Relaxed structures from a DFT study of C on O's site next to Mg on Zr's site in ZrO2 (P21/c); on the O site with 3 Zr at a mean 2.09 Å

They can include metastable forms, forms that only their symmetry keeps from distorting, and reference structures, such as a clean host or a free molecule. Many lattices were held, and may come from another functional. Learned potentials proposed many of the starting structures, and made any amorphous part.

A supercell with the defect (1 C, 1 Mg, 95 O and 47 Zr atoms, charge +1, net moment 1 μB), relaxed in HSE06:
144
Lattice="-4.2917 -10.4497 -5.2508 4.2917 -10.4497 5.2508 -11.1685 5.2249 5.2802" pbc="T T T"
Zr -3.365 -10.209 -3.718
O -4.957 -9.117 -2.739
O -4.503 -11.777 -2.501
O -4.497 -6.597 -2.514
O -7.75 -9.517 -1.884
O -2.633 -4.322 -1.853
O -2.646 -14.801 -1.818
O -2.613 -9.542 -1.828
Zr -6.063 -10.663 -1.529
Zr -6.078 -5.495 -1.548
Zr -3.834 -13.275 -1.104
Zr -8.974 -8.071 -1.09
Zr -3.812 -8.055 -1.09
O -2.086 -17.496 -0.879
O -2.124 -12.17 -0.799
O -7.273 -12.133 -0.769
O -12.407 -6.949 -0.773
O -7.276 -6.934 -0.767
O -2.102 -6.929 -0.758
O -0.101 -19.543 -0.051
O -5.388 -14.422 -0.12
O -0.225 -14.381 -0.134
O -10.532 -9.185 -0.097
O -5.365 -9.181 -0.113
O -0.248 -9.169 -0.102
O -10.528 -3.953 -0.096
O -5.418 -3.987 -0.121
O -0.248 -3.935 -0.144
O -4.93 -11.723 0.128
O -10.08 -6.498 0.149
O -4.928 -6.5 0.119
O -3.036 -3.477 0.714
O -3.074 -13.961 0.797
O -8.176 -8.768 0.77
O -3.023 -8.728 0.815
O -13.278 -3.508 0.835
O -8.199 -3.532 0.8
Zr -1.307 -18.118 1.069
Zr -1.379 -12.861 1.087
Zr -6.494 -12.828 1.114
Zr -11.647 -7.618 1.125
Zr -6.492 -7.614 1.111
Zr -1.332 -7.598 1.107
Zr -11.618 -2.39 1.147
Zr -6.512 -2.398 1.128
Zr -1.312 -2.364 1.087
Zr 0.921 -15.457 1.512
Zr 0.859 -10.292 1.472
Zr -9.396 -10.219 1.546
Zr -4.244 -10.223 1.528
Zr -4.244 -4.982 1.508
Zr 0.915 -4.988 1.518
Zr -4.254 0.2 1.522
Zr -4.25 -15.451 1.552
Zr -9.401 -5.014 1.56
O -2.558 -16.623 1.806
O -2.545 -11.321 1.826
O -2.546 -6.102 1.825
O -2.546 -0.925 1.826
O -7.697 -11.36 1.877
O -7.715 -6.169 1.9
O -12.833 -6.121 1.866
O -7.697 -0.913 1.873
O -0.689 -14.383 2.483
O -5.813 -14.323 2.523
O -10.968 -9.109 2.531
O -5.797 -9.092 2.521
O -5.813 -3.878 2.507
O -0.666 -3.833 2.48
O -5.82 1.332 2.527
O -0.441 -9.101 2.61
O -10.95 -3.891 2.551
O -0.313 -11.859 2.731
O -5.347 -6.551 2.747
O -5.357 -17.024 2.761
O -5.351 -11.779 2.765
O -10.5 -11.75 2.784
O -10.508 -6.571 2.781
O -0.244 -6.526 2.757
O -10.502 -1.358 2.797
O -5.363 -1.335 2.77
C 2.119 -11.068 3.308
O -3.475 -14.782 3.407
O -8.59 -9.486 3.4
O -3.456 -9.528 3.424
O -8.623 -4.309 3.447
O -3.476 -4.283 3.381
O -8.635 0.889 3.449
O -8.643 -14.801 3.47
Zr -12.079 -10.661 3.742
Zr -6.904 -10.651 3.74
Zr -1.794 -10.69 3.75
Zr -12.085 -5.45 3.744
Zr -1.809 -5.409 3.715
Zr -6.924 -15.895 3.759
Zr -6.919 -5.441 3.752
Zr -12.085 -0.221 3.756
Zr -6.936 -0.231 3.766
Zr 0.362 -13.356 4.112
Zr -4.686 -13.292 4.166
Zr -9.775 -13.225 4.19
Zr -9.816 -8.061 4.185
Zr -4.664 -8.037 4.151
Zr 0.381 -7.933 4.246
Zr -9.827 -2.842 4.198
Zr -4.682 -2.814 4.167
Zr -9.841 2.404 4.158
O 1.983 -12.011 4.276
O -2.983 -12.165 4.475
O -8.099 -12.114 4.51
O -2.955 -6.923 4.474
O -8.129 -1.74 4.514
O -8.176 -6.833 4.622
O -6.234 -3.955 5.14
O -6.241 -9.153 5.153
O -1.121 -9.18 5.163
O -10.964 -11.686 5.389
O -5.764 -11.708 5.398
O -0.668 -11.735 5.382
O -10.973 -6.494 5.392
O -5.774 -6.496 5.359
O -0.619 -6.523 5.377
O -10.935 -1.267 5.42
O -5.791 -1.275 5.403
O -10.926 3.936 5.417
O 1.283 -8.829 5.919
O -9.019 -8.8 6.025
O -3.888 -3.515 6.038
O -3.921 -8.729 6.065
O -9.07 1.717 6.068
O -9.04 -3.605 6.167
Zr -7.292 -7.661 6.379
Zr -2.231 -7.631 6.395
Zr -7.336 -2.399 6.407
Zr -5.096 -10.242 6.809
Zr -5.088 -5.002 6.777
O -8.551 -11.365 7.138
O -3.373 -6.104 7.097
O -8.549 -0.891 7.104
O -8.786 -6.415 7.339
O -6.673 -9.14 7.778
O -6.575 -3.821 7.766
O -6.164 -6.6 7.937
Mg -7.102 -5.255 9.114
